Simulation summary

Ta2W2Mo [I4mm] by EAM (force field) -> elastic constant C44 117.5 GPa, Poisson's ratio (Hill average) 0.309, longitudinal speed of sound in a polycrystal 4.832 km/s, transverse speed of sound in a polycrystal 2.542 km/s, elastic Debye temperature 331.9 K
MgY2GeO6 [R-3] by PET-OMat-S (machine-learned potential) -> elastic constant C44 57.94 GPa, Poisson's ratio (Hill average) 0.266, longitudinal speed of sound in a polycrystal 6.292 km/s, transverse speed of sound in a polycrystal 3.551 km/s, elastic Debye temperature 522.8 K
TaCoRh2 [P4/mmm] by MACE-MPA-0 (machine-learned potential) -> elastic constant C44 156.8 GPa, Poisson's ratio (Hill average) 0.284, longitudinal speed of sound in a polycrystal 5.855 km/s, transverse speed of sound in a polycrystal 3.216 km/s, elastic Debye temperature 442.6 K
InGa2BSb4 [R3m] by MACE-MPA-0 (machine-learned potential) -> elastic constant C44 18.10 GPa, Poisson's ratio (Hill average) 0.317, Vickers hardness (empirical estimate) 3.106 GPa, longitudinal speed of sound in a polycrystal 3.732 km/s, transverse speed of sound in a polycrystal 1.931 km/s, elastic Debye temperature 211.2 K
ordered Pd2Ge0.5Si0.5 [P4mm] by PET-OMat-S (machine-learned potential) -> elastic constant C44 27.11 GPa, Poisson's ratio (Hill average) 0.387, longitudinal speed of sound in a polycrystal 4.624 km/s, transverse speed of sound in a polycrystal 1.984 km/s, elastic Debye temperature 268.4 K
ordered Ga0.8Al0.2P0.4Sb0.6 [R3m] by SevenNet-0 (machine-learned potential) -> elastic constant C44 13.17 GPa, Poisson's ratio (Hill average) 0.342, Vickers hardness (empirical estimate) 2.568 GPa, longitudinal speed of sound in a polycrystal 3.875 km/s, transverse speed of sound in a polycrystal 1.897 km/s, elastic Debye temperature 214.8 K
NaRhTe2 [P-3m1] by PBEsol -> elastic constant C44 20.24 GPa, Poisson's ratio (Hill average) 0.280, longitudinal speed of sound in a polycrystal 3.521 km/s, transverse speed of sound in a polycrystal 1.948 km/s, elastic Debye temperature 221.8 K
Na2MgGeTe4 [I-42m] by PBEsol -> elastic constant C44 8.66 GPa, Poisson's ratio (Hill average) 0.339